According to N12, Mg₂Zn₃Al (R3̄m) (+1.6% isotropic strain within the (0001) plane) has a density of electronic states g(E) within roughly 0.2 eV on either side of the Fermi level of 0.335 states/eV per atom, a strain energy per atom of 3.140 meV/atom and an average in-plane stress (tensile positive) of 2.011 GPa.